RPBE//rev-vdW-DF2 predicts that H₂ adsorbed on Si-terminated t-WSi₂(112) (remark: the same calculation in rev-vdW-DF2 missed its lab check) has an adsorption energy E_ads (negative = bound) of 0.02 eV.
LDA on r2SCAN+rVV10 geometries gives a free-standing Hf₀.₅Zr₀.₅O₂ slab (parent phase: monoclinic P21/c, orientation: (111), cation layers: 5) (layered Hf/Zr ordering, 3 adsorbed HCl per face, 49 Å² surface cell) (remark: not checked against measurements) a specific surface energy (mean of both faces, relative to the crystal and free HCl at 0 K) of -0.14 J/m², a formation energy relative to monoclinic P21/c bulk and gas-phase HCl at 0 K of -44.5 meV per cation and an E_ads per HCl on the clean slab (negative if exothermic) of -1.757 eV.
ωB97M(2)//PBE0-D3(BJ) predicts that the gas-phase reaction ZnHMe → ZnMe + H has a bond dissociation energy at 298 K (as an enthalpy) of 335.3 kJ mol⁻¹.
ωB97M-V without VV10//ωB97X-D3(BJ) predicts that gaseous Ta(NMe2)5 (name: pentakis(dimethylamido)tantalum (PDMAT)) has a molecular dipole moment of 0.71 D.
rev-vdW-DF2 gives Hacac adsorbed on Ru(10-15) (Hacac: acetylacetone (enol)) a d_min(O–Ru), adsorbate O to surface Ru of 2.05 Å, a d_min(C–Ru), adsorbate C to surface Ru of 2.14 Å, a d_max(C-C) within the adsorbate of 1.51 Å and a maximum C-O bond length within the adsorbate of 1.45 Å.
ωB97X-D3(BJ) predicts that the reactant complex of the gas-phase silylation RuF5 + SiH4 → Ru(SiH3)F4 + HF (quartet) has a H-F internuclear distance for the bond formed in going from reactants to products of 2.39 Å and a Mayer bond order of the new H–F bond made by the reaction of 0.00.
harmonic transition-state theory on rev-vdW-DF2 gives the reaction IrCl(CO)3* + Zn* → Ir(CO)3* + ZnCl* on Ir(111) (remark: this method missed its lab check on barriers) a log₁₀(k_−1/s⁻¹), reverse step, per site with θ = 1 for each reacting adsorbate, T = 300 °C of 8.5.
r2SCAN+rVV10 gives P21/c ZrO₂ with 12.5% of the cations replaced by In, charge-balanced by O vacancies at 3.12% site concentration (zero pressure, one Zr₂₈In₄O₆₂ SQS) an average AIM (Bader) charge of In of 2.01 e, an average AIM (Bader) charge of Zr of 2.68 e and an average AIM (Bader) charge of O of -1.34 e.